Simulation summary

* Au (fcc) GB Σ9 (111)/(1̄1̄5) (asymmetric tilt about [11̄0]): PBEsol with spin–orbit coupling + Landauer transport (remark: the same calculation in r2SCAN missed its lab check) resistance-area product 0.296 fΩ m², electron reflection coefficient R (mean), (111) side incidence 18.5 %, electron reflection coefficient R (mean), (1̄1̄5) side incidence 22.0 %, area-normalised Landauer conductance, G/A 0.6843 ×10¹⁵ S/m²
* *AlH₃Cl + *RhCl₂ → *AlH₂Cl + *RhHCl₂ on the mixed Al/Rh-terminated RhAl(110) surface: harmonic transition-state theory on RPBE//rev-vdW-DF2 (remark: only an estimate, as no saddle converged; further bonds break past the saddle) common logarithm of the rate constant of the forward reaction in s⁻¹ per site, at 200 °C and unit coverages 4.6, common logarithm of the rate constant of the forward reaction in s⁻¹ per site, at 300 °C and unit coverages 6.0, common logarithm of the rate constant of the forward reaction in s⁻¹ per site, at 400 °C and unit coverages 7.0, log10(k_rev/s⁻¹) at 300 °C, per site at unit coverages 3.1
* reaction between adsorbed cyclo[C(C(CH₃)₂)CH(O)CHC(CH₂)CHCH] and adsorbed O that yields adsorbed cyclo[C(C(CH₂)(CH₃))CH(O)CHC(CH₂)CHCH] and OH on Ru(0001): harmonic transition-state theory on optB88-vdW//rev-vdW-DF2 (remark: the same calculation in rev-vdW-DF2 missed its lab check on barriers) common logarithm of the rate constant of the forward reaction in s⁻¹ per site, at 200 °C and unit coverages 2.7, common logarithm of the rate constant of the forward reaction in s⁻¹ per site, at 300 °C and unit coverages 4.5, common logarithm of the rate constant of the forward reaction in s⁻¹ per site, at 400 °C and unit coverages 5.8, log10(k_rev/s⁻¹) at 300 °C, per site at unit coverages 4.6
* slab model of the monoclinic HfO₂ (010) surface (P21/c, free-standing, 6 cation layers), surface oxygen replaced by fluorine (2 F per O), 1 O exchanged per side per 26 Å²: one-shot HSE06 on r2SCAN+rVV10 orbitals and geometries (remark: not checked against measurements; the k-mesh can miss a band edge) energy from the valence band maximum to the vacuum level (average of both surfaces) 9.14 eV, electron affinity averaged over both surfaces 3.14 eV, theoretical band-gap energy (counting any surface states) 6.00 eV
* amorphous Al₂O₃ surface with OH at an areal density of 7.2 nm⁻², surface Al atom (bonded to 6 O; 3.6 Å below the adsorbate-free surface's top heavy atom) beside reacted F2 (split into 2 × F (on Al)), θ = 0.90 nm⁻²: PBEsol ΔSCF on r2SCAN+rVV10 geometries (remark: its lab check passed, but had no case like this; one small patch, and a learned potential made the glass; the surface is metastable, as it has a lower form; its calibration, in a metal, may not carry over; other products may be lower) E_B(Al 2p3/2) (adsorbate-free surface E_vac = 0, calibrated to one experimental line) 79.23 eV
* SiBrI₂* → SiI₂* + Br* on Si-terminated TiSi(210) (b < c < a): harmonic transition-state theory on optB88-vdW//rev-vdW-DF2 (remark: the same calculation in rev-vdW-DF2 missed its lab check on barriers; no saddle was found on the path) base-10 logarithm of the forward reaction rate constant in s⁻¹ at 200 °C 12.6, base-10 logarithm of the forward reaction rate constant in s⁻¹ at 300 °C 12.7, base-10 logarithm of the forward reaction rate constant in s⁻¹ at 400 °C 12.8
* thermal ALD of CoSi2 on Si-terminated CoSi2(111) from Co(EtCp)2, then SiCl4, then H2, doses: 10 Pa for 2 s then 100 Pa for 10 s then 100 Pa for 10 s, with 5 s purges: a mean-field microkinetic model on optB88-vdW//rev-vdW-DF2 (worse than guessing on published processes) (remark: this model missed its lab check; growth from the precursor alone may be false; the model has no sink for the precursor's carbon, so any that stays limits growth; self-limited growth, off the film's composition, with solid C favoured; growth that counts as self-limited may still rise with the dose) net Co gain per ALD cycle at a substrate temperature of 400 °C 4.1 atoms/nm², net Si gain per ALD cycle at a substrate temperature of 400 °C 0.051 atoms/nm²
* breaking of the Si-N bond by HF₂⁻(aq) in SiN_x modeled as the cluster Si(NH₂)F₂-NHSiH₃, extra explicit waters: 3, etchant: 1 M, mechanism: associative: LC-ωPBE-D3(BJ)/SMD//B3LYP-D4 (remark: this method missed its lab check) G(reactant complex) − G(separated reactants) at 25 °C 29.9 kJ/mol, Gibbs free energy of the first transition state (Si-F bond formation and H transfer) relative to the separated reactants at 25 °C 38.5 kJ/mol, ΔG(INT1, adduct) at 25 °C relative to separated reactants -3.0 kJ/mol, free energy at 25 °C of the second activated complex (2 hydrogen transfers) relative to the sum of the individual reactant free energies 26.3 kJ/mol, Gibbs energy ΔG of the 2nd intermediate (addition complex) relative to the infinitely separated reactants at 25 °C -4.1 kJ/mol, ΔG(separated reactants → product complex) at 25 °C -84.5 kJ/mol
* excess Al atom in non-crystalline SiO₂, charge 0 e, most stable site in each amorphous cell, cell-averaged: r2SCAN+rVV10 on r2SCAN geometries (remark: not checked against measurements; a learned potential made the glass) solution energy relative to bulk Al 1.46 eV, E_sol (ref. free Al atom) -2.28 eV
* the gas-phase ion-pair formation e⁻ + AcOMe → CH3OCO⁺ + CH3⁻ + e⁻, parent molecule: methyl acetate: r2SCAN-D4//ωB97X-D3(BJ) (remark: not checked against measurements) thermochemical onset at 0 K 11.34 eV
* clean AlAs(110), band of the antisymmetric C-H stretch of CH3 bonded to C (6 modes per cell) at the reacting site after the step AsH2C(CH3)3(g) → AsHC(CH3)3* + H* (at two bonded surface atoms (bare Al and bare As)), 1.4 nm² surface cell: rev-vdW-DF2 (remark: not checked against measurements; the product may have lower forms) infrared intensity per cell for polarization perpendicular to the surface 44 km/mol
* the gas-phase reaction GeH3(CF3) → GeH2(CF3) + H: r2SCAN-D4//PBE0-D3(BJ) bond-breaking enthalpy at 298 K 346.3 kJ/mol
* layered hexagonal (held flat) AlN with Mg on 12.5% of the cation sites and Zr on 12.5% of the cation sites, stress-free, one quasi-random Al36Mg6Zr6N48 cell: r2SCAN+rVV10 (remark: not checked against measurements) energy above the wurtzite phase 116.9 meV per formula unit
* pseudomorphic Os on V(100): r2SCAN+rVV10 in VASP (remark: this method missed its lab check on wetting; the slab's magnetism may be an artefact) average energy per atom to desorb the whole first monolayer as free atoms 8.86 eV, overlayer-to-subsurface energy difference per atom, E_sub − E_surf, for the first ML capped by one substrate layer -0.67 eV
* organosilicate glass (SiCOH) with CH3/Si = 2/3 (Si₂₇C₁₈O₄₅H₅₄ model), reaction Si-CH3 + H2O → Si-OH + CH4 of one molecule with one Si-CH3 bond, attack at the Si of one SiO3C1 unit, 1.84 Å bond taken as typical, leaving C attached to 3 H and 1 Si at 109°, 110° and 113° to this bond: r2SCAN on r2SCAN+rVV10 geometries (remark: barely checked against measurements; the glass is a bond-switching model; probably about 0.2 eV too low, to judge by coupled cluster on molecules) relative TS energy ΔE_TS (w.r.t. the gas-phase reactant and guest-free glass) 1.88 eV, barrier to reaction from the molecule's energetically most favourable state beside the bond 2.12 eV
* ZrF₄ (β polymorph), (100) surface, reaction Zr* + 4 F* + 3 C2H6(g) → Zr vacancy + ZrF(C2H5)3(g) + 3 HF(g) at a top Zr atom (originally bonded to 6 F), 1.54 nm² supercell: RPBE//r2SCAN+rVV10 (remark: r2SCAN+rVV10 missed its lab check on which materials etch) overall energy of reaction per atom etched 8.33 eV